We ran RPBE//r²SCAN+rVV10 on the reaction ZrH* + 3 F* → Zr vacancy + ZrHF3(g) at a top Zr atom (originally bonded to 6 F) on β-ZrF4(-111) (1.80 nm² cell) (remark: not checked against measurements) and found that its desorption energy of the etch product is 0.65 eV.

When the reaction Zr(OCH3)4* → Zr vacancy + Zr(OCH3)4(g) at a top Zr atom (originally bonded to 6 F; already out on the surface, 6.4 Å from its lattice site) on fluorinated monoclinic ZrO2(-111), with 18.0 F per nm² (in a rebuilt form of the surface, 1.33 nm² cell) is calculated with RPBE//r²SCAN+rVV10 (remark: not checked against measurements; includes a rearrangement of the surface; the surface has many rebuilt forms, and lower ones may exist; the surface is metastable, as it has a lower form), the desorption energy of the etch product is 0.21 eV.

We ran rev-vdW-DF2//r²SCAN+rVV10 on the reaction ZrBr2* + 2 F* → ZrF2Br2(g) at the added Zr atom (originally bonded to 6 F) on β-ZrF4(100) plus one ZrF4 formula unit (in-plane supercell area: 1.54 nm2) (remark: not checked against measurements) and found that its desorption energy of the etch product is 1.10 eV.

We ran RPBE//r²SCAN+rVV10 on the reaction Zn(acnac)* + F* → Zn vacancy + ZnF(acnac)(g) (acnac = 4-iminopent-2-en-2-olate) at a top Zn atom (originally bonded to 5 F) on (110) surface of ZnF2 (in-plane supercell area: 1.65 nm2) (remark: not checked against measurements) and found that its desorption energy of the etch product is 1.12 eV.

We ran r²SCAN+rVV10 on the reaction Ga(SCH3)* + 2 F* → Ga vacancy + GaF2(SCH3)(g) at a top Ga atom (originally bonded to 5 F) on 5-fold site on the GaF3(01-12) surface (in-plane supercell area: 2.01 nm2) (remark: not checked against measurements) and found that its desorption energy of the etch product is 4.72 eV.

We ran r²SCAN+rVV10 on the reaction Hf(CH3COO)4* → Hf vacancy + Hf(CH3COO)4(g) at a top Hf atom (originally bonded to 4 O and 3 Cl) on chlorinated monoclinic HfO2(-111) surface at a Cl coverage of 9.2 nm⁻² (in-plane supercell area: 1.31 nm2) (remark: not checked against measurements; includes the strain of a crowded layer; may include a rearrangement of the surface) and found that its desorption energy of the etch product is 3.81 eV.

We ran rev-vdW-DF2//r²SCAN+rVV10 on the reaction Sc(PEt3)2* + 3 F* → Sc vacancy + ScF3(PEt3)2(g) at a top Sc atom (originally bonded to 5 F) on 5-fold site on the ScF3(100) surface (in-plane supercell area: 1.62 nm2) (remark: not checked against measurements; a state may be metastable; includes a rearrangement of the surface; the vacancy's form may be peculiar to r2SCAN+rVV10) and found that its desorption energy of the etch product is 3.71 eV.

When the reaction LaCl3(NH3)* + 3 H* (on O) → La vacancy holding 3 H + LaCl3(NH3)(g) at a top La atom (originally bonded to 6 O) on La2O3(0001) (hexagonal, bare surface) (in-plane supercell area: 1.20 nm2) is calculated with rev-vdW-DF2//r²SCAN+rVV10 (remark: not checked against measurements; a state may be metastable; the last uptake includes an O atom's return to its site), the desorption energy of the etch product is 4.13 eV.

We ran RPBE//r²SCAN+rVV10 on the reaction Sr(NH2)2* → Sr vacancy + Sr(NH2)2(g) at a top Sr atom (originally bonded to 7 F) on SrF2(111) (1.29 nm² cell) (remark: not checked against measurements) and found that its desorption energy of the etch product is 4.27 eV.

When the reaction Al(tfac)3* → Al vacancy + Al(tfac)3(g) (tfac = trifluoroacetylacetonate) at a top Al atom (originally bonded to 6 F) on six-coordinate site of α-AlF3(01-12) (in-plane supercell area: 1.92 nm2) is calculated with ωB97M-V//r²SCAN+rVV10 (remark: not checked against measurements; a state may be metastable), the desorption energy of the etch product is 3.82 eV.

We ran ωB97M-V//r²SCAN+rVV10 on the reaction Pb(CH3)2* → Pb vacancy + Pb(CH3)2(g) at a top Pb atom (originally bonded to 7 F) on β-PbF2(111) (1.35 nm² cell) (remark: not checked against measurements; may include a rearrangement of the surface; the vacancy's form may be peculiar to r2SCAN+rVV10) and found that its desorption energy of the etch product is 0.92 eV.

We ran RPBE//r²SCAN+rVV10 on the reaction GaCl3(CH3CN)2* + 3 H* (on O) → Ga vacancy holding 3 H + GaCl3(CH3CN)2(g) at a top Ga atom (originally bonded to 3 O) on bare β-Ga2O3(010) (1.37 nm² cell) (remark: not checked against measurements; a state may be metastable; the surface is metastable, as it has a lower form) and found that its desorption energy of the etch product is 0.75 eV.